According to TM, MnRb2F5 (space group P4/mmm, no. 123) (remark: not the ground state) has a magnetic moment of 0.50 μB/atom.
At the revTPSS level, the (11-20) face of PbS (lead(II) sulfide) (space group P63/mmc, no. 194) (d_slab = 8.1 Å) shows a calculated band gap of 0.95 eV. Experimentally, bulk PbS (Fm-3m) has a band gap of 0.41 eV (direct).
At the DFT-r2SCAN level, a neutral V_{Y} center (site 2 of 2) in InScY2N4 (space group Pmm2, no. 25) (32-atom supercell) (remark: doubtful: the moment doesn't fit the electron count, so bands are partly filled on this k-mesh) shows a calculated widest gap near the Fermi level of 1.522 eV and a calculated gap between filled and empty levels of 0.000 eV.
According to DFT-r2SCAN, Nb2ZrC2 (space group Immm, no. 71) has a formation energy of -0.79 eV/atom.
At the HSE06+D3(BJ) level, ScY2H3I6 (space group Cm, no. 8) shows a formation energy of -1.59 eV/atom.
At the PET-OMAD-S (machine-learned potential) level, V2Ti (space group P63/mmc, no. 194) shows a formation energy of 0.04 eV/atom.
According to DFT-PBEsol, LaGa6 (space group P4/nbm) (remark: doubtful) has a density of states within about 0.4 eV of the Fermi level of 0.174 states/eV per atom.
At the mBEEF level, Hf2CN (space group P4/nmm, no. 129) (remark: doubtful: it includes the strain energy of another functional's geometry) shows a formation energy of -1.50 eV/atom.